Computed values

## ordered Sc2S1.5Se1.5, two-dimensional crystal
PBE results
calculated widest gap near the Fermi level: 1.493 eV
calculated gap between filled and empty levels: 1.493 eV

## Ni(111) surface, 5.9-Å-thick slab
LDA results
mean distance to the nearest neighbour: 2.400 Å
distance between the film's outermost nuclei: 3.902 Å
shortest distance between two atoms: 2.400 Å

## Al3Ni2Pt (space group Cmmm)
PBEsol results
lattice constant a: 4.131 Å
lattice constant b: 12.33 Å
lattice constant c: 2.995 Å
density: 8.564 g/cm³
mean distance to the nearest neighbour: 2.504 Å
shortest distance between two atoms: 2.489 Å

## Cu3Co2 (space group R-3m)
EAM (force field) results
shear modulus (Hill average): 57.96 GPa
Young's modulus (Hill average): 152.1 GPa
elastic constant C11: 241.8 GPa
elastic constant C12: 98.42 GPa
elastic constant C13: 71.71 GPa
elastic constant C33: 247.7 GPa

## 1T-NbSe2, Bi_Nb center, 25% Bi doping
r²SCAN+D3(BJ) results
density of states within about 0.4 eV of the Fermi level: 0.396 states/eV per atom

## wurtzite InAs, Si_In center, 12.5% Si doping
PBEsol results
lattice constant a: 4.285 Å
lattice constant c: 6.914 Å
mean distance from the doped site to its 4 nearest neighbours: 2.440 Å
change in volume per atom: -2.611 %

## AlCuCo (space group I4mm)
PBE results
calculated band gap: 0.0 eV

## beta-NaFeO2-type MgSiN2(100) surface, 8.0-Å-thick slab
HSE06@PBE results
calculated band gap: 3.4 eV
expt.: bulk MgSiN2 (Pna21): band gap = 5.6 eV (X-ray emission and absorption)

## ordered Sr0.75Ca0.25Si2 (space group R32), neutral Si_i center, 24-atom simulation cell, with respect to the elemental phases
PET-OMat-S (machine-learned potential) results
formation energy: 2.2 eV

## ordered Sn0.375Si0.625 (space group P-43m)
PET-OMat-S (machine-learned potential) results
formation energy: 0.1 eV/atom

## InS, two-dimensional crystal
PBEsol results
ionization energy: 6.4 eV

## PdAsP (space group Cc)
PET-OMat-S (machine-learned potential) results
bulk modulus: 91 GPa